Crystal & Symmetry & Method & Remark & Mixing enthalpy with respect to P$\bar{4}$3m Y$_{3}$TlZnP$_{4}$ and P$\bar{4}$3m Y$_{3}$TlZnAs$_{4}$ [meV atom⁻¹] \\
\hline
rhombohedral As$_{3}$PTlY$_{3}$Zn & R3m, rhombohedral & rev-vdW-DF2 & doubtful: it includes the strain energy of another functional's geometry & -0.923 \\
orthorhombic As$_{2}$P$_{2}$TlY$_{3}$Zn & Cmm2, orthorhombic & PBE & - & -0.496 \\